With r2SCAN, we obtain for palladium at the (202̄1)[12̄10] symmetric tilt grain boundary in hcp ruthenium (substituting on the most open Ru site, one solute atom per 0.72 nm²) (remark: this method missed its lab check) a solute binding energy relative to a substitutional site in bulk Ru, negative if bound of -0.58 eV.
With r2SCAN, we obtain for Sn at the Ru(0001)/TiN(111) coincidence interface with Ti-terminated TiN (substituting for Ru 1.2 Å from the interface plane, one solute atom per 1.01 nm², matched at 16:13 surface cells, rotated by 13.9°, TiN strained by 0.3% and 0.3%) (remark: not checked against measurements; an idealized interface, with no sites tried inside the TiN) a solute binding energy relative to a substitutional site in bulk Ru, negative if bound of -0.41 eV.